Simulation summary

Formula & Space group & Functional & Result \\
\hline
KPd3HgS2 & R-3m & GGA-PBEsol & ρ$_{ph}$(300 K) along the most conductive axis 5.58 μΩ cm; resistivity anisotropy ρ$_{max}$/ρ$_{min}$ 82.21; electrical resistivity of a square nanowire 8 nm wide at room temperature 12.3 μΩ cm \\
TcRhGa2 & Fm-3m & GGA-PBEsol & ρ$_{ph}$(300 K) along the most conductive axis 22.47 μΩ cm; resistivity anisotropy ρ$_{max}$/ρ$_{min}$ 1.00; ρ$_{ph}$(77 K) from Ziman's resistivity formula 4.30 μΩ cm; phonon-limited TCR at room temperature 0.35 % per K; Drude transport lifetime τ$_{tr}$ at room temperature 5.7 fs; Drude plasma frequency ω$_p$ from PBEsol 6.20 eV \\
ReTc & Pmma & GGA-PBEsol & ρ$_{ph}$(300 K) along the most conductive axis 11.99 μΩ cm; resistivity anisotropy ρ$_{max}$/ρ$_{min}$ 1.38; ρ$_{ph}$(77 K) from Ziman's resistivity formula 2.25 μΩ cm; phonon-limited TCR at room temperature 0.36 % per K; Drude transport lifetime τ$_{tr}$ at room temperature 5.6 fs; Drude plasma frequency ω$_p$ from PBEsol 7.73 eV \\
hexagonal Zr$_5$Pb$_3$O & No. 193 & GGA-PBEsol & ρ$_{ph}$(300 K) along the most conductive axis 28.42 μΩ cm; resistivity anisotropy ρ$_{max}$/ρ$_{min}$ 5.29; ρ$_{ph}$(77 K) from Ziman's resistivity formula 10.19 μΩ cm; phonon-limited TCR at room temperature 0.362 % per K; Drude transport lifetime τ$_{tr}$ at room temperature 9.8 fs; Drude plasma frequency ω$_p$ from PBEsol 2.83 eV \\
cubic Rh$_2$FeIn & No. 225 & GGA-PBEsol & ρ$_{ph}$(300 K) along the most conductive axis 7.14 μΩ cm; mean spin polarization of the phonon-limited electrical conductivity 96 %; magnitude of the average transport spin polarization (electron–phonon scattering only) 96 %; maximum spin polarization of the phonon-limited current over all directions 96 % \\
tetragonal Hf$_2$P$_3$Se & No. 99 & GGA-PBEsol & ρ$_{ph}$(300 K) along the most conductive axis 21.85 μΩ cm; resistivity anisotropy ρ$_{max}$/ρ$_{min}$ 7.06; ρ$_{ph}$(77 K) from Ziman's resistivity formula 3.86 μΩ cm; phonon-limited TCR at room temperature 0.38 % per K; Drude transport lifetime τ$_{tr}$ at room temperature 6.6 fs; Drude plasma frequency ω$_p$ from PBEsol 4.91 eV \\
tetragonal YbZnAlH & No. 129 & GGA-PBEsol & ρ$_{ph}$(300 K) along the most conductive axis 9.32 μΩ cm; resistivity anisotropy ρ$_{max}$/ρ$_{min}$ 5.31; ρ$_{ph}$(77 K) from Ziman's resistivity formula 1.95 μΩ cm; phonon-limited TCR at room temperature 0.41 % per K; Drude transport lifetime τ$_{tr}$ at room temperature 21.9 fs; Drude plasma frequency ω$_p$ from PBEsol 4.18 eV \\
rhombohedral Ti$_3$B$_2$C$_2$ & No. 166 & r²SCAN & ρ$_{ph}$(300 K) along the most conductive axis 8.97 μΩ cm; resistivity anisotropy ρ$_{max}$/ρ$_{min}$ 1.03; r2SCAN electron-phonon resistivity at 77 K in the Ziman approximation 0.26 μΩ cm; temperature coefficient of the phonon-limited resistivity at room temperature in r2SCAN 0.558 % per K; Drude relaxation time at room temperature (r2SCAN) 36.6 fs; intraband plasma energy at the r2SCAN level 3.82 eV \\
LiPt2Cu & R-3m & GGA-PBEsol & ρ$_{ph}$(300 K) along the most conductive axis 3.39 μΩ cm; resistivity anisotropy ρ$_{max}$/ρ$_{min}$ 4.51; ρ$_{ph}$(77 K) from Ziman's resistivity formula 0.75 μΩ cm; phonon-limited TCR at room temperature 0.36 % per K; Drude transport lifetime τ$_{tr}$ at room temperature 24.3 fs; Drude plasma frequency ω$_p$ from PBEsol 6.63 eV \\
hexagonal SrIn$_2$ & No. 194 & GGA-PBEsol & ρ$_{ph}$(300 K) along the most conductive axis 25.35 μΩ cm; resistivity anisotropy ρ$_{max}$/ρ$_{min}$ 2.54; ρ$_{ph}$(77 K) from Ziman's resistivity formula 6.47 μΩ cm; phonon-limited TCR at room temperature 0.35 % per K; Drude transport lifetime τ$_{tr}$ at room temperature 32.6 fs; Drude plasma frequency ω$_p$ from PBEsol 2.17 eV \\
tetragonal CaRh$_2$Ge$_2$ & No. 139 & GGA-PBEsol & ρ$_{ph}$(300 K) along the most conductive axis 8.94 μΩ cm; resistivity anisotropy ρ$_{max}$/ρ$_{min}$ 1.98; ρ$_{ph}$(77 K) from Ziman's resistivity formula 2.02 μΩ cm; phonon-limited TCR at room temperature 0.36 % per K; Drude transport lifetime τ$_{tr}$ at room temperature 19.8 fs; Drude plasma frequency ω$_p$ from PBEsol 4.30 eV \\
Lu2PtZn & Fm-3m & GGA-PBEsol & ρ$_{ph}$(300 K) along the most conductive axis 23.16 μΩ cm; resistivity anisotropy ρ$_{max}$/ρ$_{min}$ 1.00; ρ$_{ph}$(77 K) from Ziman's resistivity formula 5.05 μΩ cm; phonon-limited TCR at room temperature 0.34 % per K; Drude transport lifetime τ$_{tr}$ at room temperature 10.6 fs; Drude plasma frequency ω$_p$ from PBEsol 4.46 eV \\
tetragonal ZrGaAl$_2$ & No. 139 & GGA-PBEsol & ρ$_{ph}$(300 K) along the most conductive axis 11.32 μΩ cm; resistivity anisotropy ρ$_{max}$/ρ$_{min}$ 1.11; ρ$_{ph}$(77 K) from Ziman's resistivity formula 1.42 μΩ cm; phonon-limited TCR at room temperature 0.383 % per K; Drude transport lifetime τ$_{tr}$ at room temperature 18.5 fs; Drude plasma frequency ω$_p$ from PBEsol 4.75 eV \\
rhombohedral KSc$_3$Bi$_2$Te$_2$ & No. 166 & GGA-PBEsol & ρ$_{ph}$(300 K) along the most conductive axis 37.04 μΩ cm; resistivity anisotropy ρ$_{max}$/ρ$_{min}$ 14.70; ρ$_{ph}$(77 K) from Ziman's resistivity formula 8.76 μΩ cm; phonon-limited TCR at room temperature 0.36 % per K; Drude transport lifetime τ$_{tr}$ at room temperature 27.3 fs; Drude plasma frequency ω$_p$ from PBEsol 1.83 eV \\
trigonal Zr$_2$PI$_2$ & No. 164 & GGA-PBEsol & ρ$_{ph}$(300 K) along the most conductive axis 23.86 μΩ cm; resistivity anisotropy ρ$_{max}$/ρ$_{min}$ 38.90; ρ$_{ph}$(77 K) from Ziman's resistivity formula 6.37 μΩ cm; phonon-limited TCR at room temperature 0.36 % per K; Drude transport lifetime τ$_{tr}$ at room temperature 11.2 fs; Drude plasma frequency ω$_p$ from PBEsol 3.51 eV \\
tetragonal NaRuP & No. 129 & GGA-PBEsol & ρ$_{ph}$(300 K) along the most conductive axis 11.69 μΩ cm; resistivity anisotropy ρ$_{max}$/ρ$_{min}$ 13.35; ρ$_{ph}$(77 K) from Ziman's resistivity formula 2.10 μΩ cm; phonon-limited TCR at room temperature 0.39 % per K; Drude transport lifetime τ$_{tr}$ at room temperature 30.9 fs; Drude plasma frequency ω$_p$ from PBEsol 3.06 eV \\